We ran DFT-r2SCAN on Ta5Pd2 (I4/mmm) and found that its shear modulus is 74 GPa and its Young's modulus is 198 GPa.
When HgCd4O5 (I4/m) is calculated with DFT-r2SCAN, the shear modulus is 43 GPa and the Young's modulus is 118 GPa.
When Hg4BeTe5 (I-4) is calculated with r²SCAN+rVV10, the shear modulus is 17 GPa and the Young's modulus is 45 GPa.
When Fe5Pd (Cmmm) is calculated with DFT-r2SCAN, the shear modulus is 77 GPa and the Young's modulus is 203 GPa.
When Na4TeO5 (P-1) is calculated with DFT-r2SCAN, the shear modulus is 45 GPa and the Young's modulus is 110 GPa.
When Ag7Al3 (Pmmn) is calculated with DFT-r2SCAN, the shear modulus is 34 GPa and the Young's modulus is 92 GPa.
When CaZrMn4Si4 (P4/mmm) is calculated with DFT-r2SCAN, the shear modulus is 83 GPa and the Young's modulus is 205 GPa.
We ran r²SCAN+rVV10 on olivine-type Ca2SiS4 and found that its shear modulus is 21 GPa and its Young's modulus is 55 GPa.
We ran DFT-r2SCAN on Mg3Ag4 (R-3) and found that its shear modulus is 27 GPa and its Young's modulus is 72 GPa.
We ran r²SCAN+rVV10 on V2AlN (P63/mmc) (no spin) and found that its shear modulus is 138 GPa and its Young's modulus is 334 GPa.
When TiCo4Be3 (P4/mmm) is calculated with DFT-r2SCAN, the shear modulus is 126 GPa and the Young's modulus is 315 GPa.
When Ba2LaO3 (Immm) is calculated with DFT-r2SCAN, the shear modulus is 45 GPa and the Young's modulus is 115 GPa.
When Tl2Fe2HfMo6O24 (P-1) is calculated with r²SCAN+U, the shear modulus is 16 GPa and the Young's modulus is 38 GPa.
We ran r²SCAN+rVV10 on Mg2Ga2SeS4 (P-3m1) and found that its shear modulus is 27 GPa and its Young's modulus is 67 GPa.
When BiCu2O4 (I41/a) is calculated with DFT-r2SCAN, the shear modulus is 48 GPa and the Young's modulus is 132 GPa.
When Y3Cu2Ga (P-3m1) is calculated with DFT-r2SCAN, the shear modulus is 36 GPa and the Young's modulus is 93 GPa.
We ran DFT-r2SCAN on Zr3TiN4 (Pm-3m) and found that its shear modulus is 166 GPa and its Young's modulus is 410 GPa.
When Th2Co2Tl (P4/mbm) is calculated with DFT-r2SCAN, the shear modulus is 30 GPa and the Young's modulus is 83 GPa.
We ran r²SCAN+U+rVV10 on Mg2MnWO6 (R3) and found that its shear modulus is 71 GPa and its Young's modulus is 184 GPa.
We ran DFT-r2SCAN on BiTi8O7 (Cmmm) and found that its shear modulus is 91 GPa and its Young's modulus is 231 GPa.
When CaRh6Si3Sb (P-6m2) is calculated with DFT-r2SCAN, the shear modulus is 77 GPa and the Young's modulus is 203 GPa.
When Fe5Ir3 (Cmmm) is calculated with DFT-r2SCAN, the shear modulus is 114 GPa and the Young's modulus is 295 GPa.
When SrMg16Al12 (I-43m) is calculated with DFT-r2SCAN, the shear modulus is 27 GPa and the Young's modulus is 68 GPa.
We ran r²SCAN+U on Ca3FeAlHf2SiO12 (I-42d) and found that its shear modulus is 74 GPa and its Young's modulus is 187 GPa.
As measured, V2O3 (α-Al2O3 type (trigonal), R-3c) has a shear modulus of 81.2 GPa (single crystal, 298 K, Hill average, ultrasonic pulse). We ran DFT-r2SCAN on V2O3 (C2/c) and found that its shear modulus is 93 GPa and its Young's modulus is 241 GPa.
We ran DFT-r2SCAN on Ca2Pt2Al (Fdd2) and found that its shear modulus is 36 GPa and its Young's modulus is 95 GPa.
We ran DFT-r2SCAN on Ba2MoN3 (Cmce) and found that its shear modulus is 33 GPa and its Young's modulus is 86 GPa.
When Sc4Pd3In (R-3m) is calculated with DFT-r2SCAN, the shear modulus is 37 GPa and the Young's modulus is 99 GPa.
When MgCd2Se2S (Cc) is calculated with DFT-r2SCAN, the shear modulus is 16 GPa and the Young's modulus is 45 GPa.
We ran DFT-r2SCAN on Gd2MgPtO6 (P21/c) and found that its shear modulus is 76 GPa and its Young's modulus is 200 GPa.
When Ni3PtSb8 (P2/m) is calculated with DFT-r2SCAN, the shear modulus is 49 GPa and the Young's modulus is 127 GPa.
When Mo2Co3Si Laves phase is calculated with DFT-PBEsol, the shear modulus is 159 GPa and the Young's modulus is 404 GPa.